First-principles data

## ThRhH6 [R-3m]
r²SCAN results
mean Bader charge (Th): 2.32 e
mean Bader charge (Rh): -0.07 e
mean Bader charge (H): -0.38 e